Computed values

InGaZnO4 in P2/m, Al_Ga–O_i pair, Ga and Zn ordered in rows, charge +1, spin 1/2, about Cs symmetry, nucleus: Ga with 5 O at 1.89 to 2.06 Å, 4.28 Å from the atom with the most spin by DD-PBE0 on HSE06 geometries => e²qQ/h for ⁶⁹Ga 14.2 MHz, integrated spin magnetization in the atom's Voronoi volume 0.000 electrons
NiAl in Pm-3m, step running parallel to [011] on Al-terminated (100) terraces, not reconstructed, height of one monolayer by GGA-PBEsol (remark: not checked against measurements; fitted to a few narrow terraces) => step-step repulsion strength A (energy per length A/w² at step spacing w) 541 meV Å
bixbyite In2O3, Be_In, In site with O coordination number 6 and average bond distance 2.19 Å, supercell moment 2 μB for charge +1, 1 μB for charge 0 by HISS (remark: the same atoms are lower as another defect; this method missed its lab check) => trap level Et − Ev (1+/0) 1.38 eV, trap depth Ec − Et (1+/0) 2.17 eV
pristine RuAl (110) facet, surface Ru atom (bonded to 6 Al and 4 Ru, and to 2 Cl of the adsorbate; 0.2 Å above the adsorbate-free surface's top heavy atom) beside reacted GeCl4 (split into ClGe (on Ru) and 3 × Cl (on Al and Ru)), areal coverage of 1.00 per square nanometer by r²SCAN+rVV10 (remark: other products may be lower) => min. Ru-Al bond distance 2.55 angstrom, maximum bond distance r_max(Ru–Al) 2.74 angstrom, smallest bond length d(Ru–Ru) 2.93 angstrom, length of the longest ruthenium–ruthenium bond 3.16 angstrom, shortest Ru–Cl bond length to the adsorbate 2.49 angstrom, Ru-Cl bond length to adsorbate (max) 2.50 angstrom
bare Cu(111), HfI4 adsorbed on a full inhibitor layer of pyridine (bound by pyridine → C5H4N* + ½ H2; 4.7 per nm²), 1.48 nm² cell by transition-state theory on optB88-vdW//r²SCAN+rVV10 (remark: not checked against measurements; with estimated vibrations) => Arrhenius E_des for intact molecular desorption at 250 °C 0.65 eV, log10(k_des/s⁻¹) for molecular desorption at 150 °C 10.0, log10(k_des/s⁻¹) for molecular desorption at 250 °C 11.5, log10(k_des/s⁻¹) for molecular desorption at 350 °C 12.5
non-crystalline In–Ga–Zn oxide with [In]:[Ga]:[Zn] = 4:2:3, In atom (neighbours O at 2.05, 2.13, 2.14 and 2.34 Å; H at 1.77 Å; nearest metal Ga at 3.16 Å; 1.77 Å from the defect) at an O vacancy holding two H (charge 0; as two H on metals; the missing O was bonded to 3 In; nearest metals In at 2.0 Å, In at 2.2 Å, In at 2.3 Å, Ga at 3.0 Å and Zn at 3.1 Å) by LAK on r²SCAN geometries (remark: such values missed their lab check, which had only other elements; a learned potential made the glass) => quadrupole coupling constant C_Q of ¹¹⁵In -147 MHz, asymmetry parameter of the nuclear quadrupole interaction 0.44
fluorine transfer from adsorbed SiF3 to the Si-terminated (10-11) surface of hexagonal MoSi2 to form adsorbed SiF2 by rev-vdW-DF2 (remark: not checked against measurements) => ΔE of reaction with adsorbates at infinite separation -0.04 eV
gas-phase reaction GeH3(iPr) → GeH2 + C3H8 by transition-state theory on PBE0-D3(BJ) (remark: not checked against measurements) => common logarithm of the unimolecular rate coefficient in the high-pressure limit (s⁻¹), 200 °C -12.8, common logarithm of the unimolecular rate coefficient in the high-pressure limit (s⁻¹), 300 °C -8.2, common logarithm of the unimolecular rate coefficient in the high-pressure limit (s⁻¹), 400 °C -4.9
electrode reaction [SnF2(OH)3(H2O)]⁻ + 2 H⁺ + 2 e⁻ = [SnF2(OH)]⁻ + 3 H2O in water by LC-ωPBE-D3(BJ)/SMD//B3LYP-D4 with no outer waters (remark: the same calculation in ωB97M-V/SMD missed its lab check; the method's mean absolute error on like measurements is 0.44 V) => standard redox potential (vs. SHE) 0.24 V
α-quartz SiO2 in P3221, C on Si's site next to interstitial O, charge +1, spin 1/2, about C1 symmetry, nucleus: Si with 4 O at 1.61 to 1.62 Å, 2.97 Å from the atom with the most spin by PBEsol on HSE06 geometries => integrated spin magnetization in the atom's Voronoi volume 0.000 electrons
amorphous HfO2 with 6.7 OH per nm², Cl atom (bonded to Hf of the surface; accepting an H bond from O) of reacted SOCl2 (split into ClO2S (with O from the slab, on Hf) and Cl (on Hf)), coverage 0.84 per nm² by r²SCAN+rVV10 (remark: one small patch, and a learned potential made the glass; other products may be lower) => adsorbate–surface Cl–Hf bond length 2.81 angstrom, acceptor···H separation in the H bond accepted from O–H 2.39 angstrom, height above the topmost non-hydrogen atom of the adsorbate-free surface -0.8 angstrom
protonolysis reaction IrF6(g) + HCl(g) → IrClF5(g) + HF(g) by CCSD(T)//ωB97X-D3(BJ) (remark: the same calculation in ωB97M-V missed its lab check on activation energies; one step's saddle wasn't found in DFT; strong spin-orbit coupling is left out; its basis overbinds saddles with such heavy atoms, so the barrier is probably too low) => transition-state enthalpy at 298 K (relative to the separated reactants, quartet path, step 2 of 2) 113.3 kJ/mol
zinc-blende SiGe, B_Si–V_Si pair, an ordered alloy, charge 0, spin 1/2, about Cs symmetry, nucleus: Si with 4 Ge at 2.41 Å, 6.1 Å from the atom with the most spin by DD-PBE0 on HSE06 geometries => integrated spin magnetization in the atom's Voronoi volume 0.014 electrons
Ga2O3 in C2/m, β-Ga2O3 structure type with b < c < a and β = 104°, under (001) biaxial tension, equal in-plane strains, zero out-of-plane normal stress by r²SCAN => relative volume change at 0.8% biaxial strain 1.1 %, relative volume change at 2% biaxial strain 2.8 %, relative volume change at 4% biaxial strain 5.8 %
a free-standing (110) film of 8 cation layers cut from monoclinic (P21/c) ZrO2, with 1 × (O replaced by NH) on each face per 39 Å² cell by HSE06 on r²SCAN+rVV10 geometries (remark: not checked against measurements; sensitive to the arrangement of H) => abs(E_vac(top face) − E_vac(bottom face)) 0.00 eV, ionization potential change ΔI compared with the bare slab (bulk valence band top to vacuum level, both faces averaged) -0.27 eV
GaAs (space group F-43m) doped with 6.9×10²⁰ cm⁻³ Si occupying 3.12% of the Ga sublattice, neutral dopants in a periodic supercell, undoped r2SCAN lattice parameters, without SOC by LAK on r²SCAN geometries (remark: not checked against measurements) => electron–dopant scattering potential (rms matrix element × cell volume) for states 0.96 Å⁻¹ apart and 0.42 eV from the band edge 77 eV Å³
ZrSiO4 in I41/amd, Ir on Zr's site by DD-RSH-CAM (remark: a further charge may be stable) => most positive thermodynamically stable charge state 2 e, lowest stable net charge -3 e
HfCu2P2 in P-3m1, r2SCAN structure by LAK => ⟨vF⟩ 6.15 ×10⁵ m/s
GaP(110) clean surface, reaction Mg(C5H5)2(g) → MgC5H5* + C5H5* (dissociative adsorption; MgC5H5 goes to the P atom and C5H5 to the Ga atom) at two bonded surface atoms (bare Ga and bare P), 1.25 nm² surface cell by ωB97M-V//r²SCAN+rVV10 (remark: r2SCAN+rVV10 missed its lab check on barriers; the saddle covers only part of the step) => transition-state energy relative to the adsorbed state 1.29 eV, energy of the transition state above the separated reactants 0.01 eV, activation energy for the back reaction 0.70 eV, energetic span of the reaction path (largest rise from any state to a later one) 1.29 eV
polar orthorhombic (Pca21) Hf0.5Zr0.5O2 with Te on 6.25% of the cation sites, stress-free, one quasi-random Hf15Zr15Te2O64 cell, uniform polarization reversal with the polar and spacer layers swapping roles by r²SCAN+rVV10 (remark: another path to the same state is lower) => transition-state cell volume normalised by the number of cation sites 36.44 Å³, calculated bandgap (at the transition state) 3.47 eV
one N atom replacing one Si atom 1.4 Å under the Si-terminated (111) face of NiSi2, N moves off-site on relaxation by rev-vdW-DF2 (remark: metastable, as a structure with a displaced host atom lies lower) => N height above the topmost atoms of the clean surface -2.06 angstrom, off-centre displacement of the nitrogen atom 1.20 angstrom, N–Si NN distance 1.73 angstrom, N–Ni NN distance 2.05 angstrom, Bader charge on N -1.80 e, maximum relaxation distance of any host atom 0.79 angstrom
Mo in Im-3m, in shear on (110) along [1-11], other stresses relaxed by GGA-PBEsol => τ_true at shear strain γ = 1.4% 1.96 GPa, τ_true at shear strain γ = 3.5% 4.81 GPa, τ_true at shear strain γ = 7% 9.12 GPa, τ_true at shear strain γ = 10.5% 12.8 GPa, τ_true at shear strain γ = 14% 15.2 GPa, τ_true at shear strain γ = 17.5% 16.5 GPa
hydroxylated (0001)-oriented wurtzite ZnO surface with 5.6 × 10¹⁴ bridging OH/cm², band of the Si-O stretch of O bonded to Si and two Zn (one mode per cell) at the reacting site after the step O-H* + SiMe3(NMe2) → O-SiMe3* + HNMe2, cell area 1.1 nm² by rev-vdW-DF2 (remark: the slab has an unscreened polarization field; the product may have lower forms) => mean internuclear distance r of the bonds taking part in the stretch 1.645 angstrom
amorphous oxide of In and Zn in the atomic ratio 1:3, Zn atom (bonded to 4 O at 1.96 to 2.04 Å), quenched, defect-free, sample ID 3 by r²SCAN (remark: such values missed their lab check; a learned potential made the glass) => ⁶⁷Zn NMR quadrupolar coupling parameter C_Q 16.6 MHz, asymmetry parameter of the nuclear quadrupole interaction 0.24
gaseous ZrCp(NH2)3, name: triamido(cyclopentadienyl)zirconium by ωB97M-V without VV10//ωB97X-D3(BJ) => dipole moment 0.27 D
Mo(NtBu)2(NMe2)2 adsorbed on Ru(0001), with a quarter layer of O in hcp hollows (2×2), non-dissociative adsorption, θ = 0.57 nm⁻² by rev-vdW-DF2 (remark: not checked against measurements) => energy of adsorption, negative when adsorption is favorable -2.72 eV
the reaction AlH(CH3)2Cl* + Cu* → AlH(CH3)Cl* + Cu(CH3)* on Al-terminated θ-CuAl2(001) by harmonic transition-state theory on optB88-vdW//rev-vdW-DF2 (remark: the same calculation in rev-vdW-DF2 missed its lab check on barriers; further bonds break past the saddle) => log₁₀(k_−1/s⁻¹), reverse step, per site with θ = 1 for each reacting adsorbate, T = 300 °C 3.9
Al on Si sites at the (211) twin boundary in C11b WSi2, 1 solute atom per 0.85 nm² by GGA-PBEsol (remark: not checked against measurements) => ΔE_seg for the lowest-energy segregation site, bulk WSi2 substitutional reference (negative = attractive) -0.57 eV
the reaction AlH2F* → AlHF* + H* on Al/Co-terminated CoAl(110) by RPBE//rev-vdW-DF2 (remark: this method puts whole depositions too far uphill) => ΔE of reaction with adsorbates at infinite separation -0.19 eV
the second intermediate in the aqueous cleavage of the Si-Si bond of SiF-Si under the dimer of a nine-atom cage cut from Si(100) and capped with H (a cluster model of silicon) by OH⁻, 3 further explicit waters, etchant at 1 mol/L, associative path; at this point: with the bond broken and a new group on the center by B3LYP-D4/C-PCM => internuclear distance of the scissile Si–Si bond to the leaving group 4.500 angstrom, new Si–O bond length 1.638 angstrom, angle of the new bond relative to the bond to the leaving group 67 deg
N occupying the oxygen site in amorphous 4:1:1 In-Ga-Zn oxide, host O site with Ga/Zn/In/In neighbours originally at 1.98/2.05/2.11/2.21 Å, EF at CB minimum, w.r.t. ½N2 and ½O2 by HSE06 (remark: a learned potential made the glass; not checked against measurements, and a related check on crystals missed; one site in one model; may include the glass's own relaxation; includes a lasting rearrangement of the glass) => E^f (q = +1) 5.06 eV
2H-WSe2 in P63/mmc, vanadium (V, which isn't a vacancy) on W's site by r²SCAN+rVV10 with HSE06 band edges (remark: not converged with the cell's size; less sure for a partly filled d or f shell; this method missed its lab check) => trap level Et − Ev (0/1-) 0.32 eV, trap depth Ec − Et (0/1-) 1.19 eV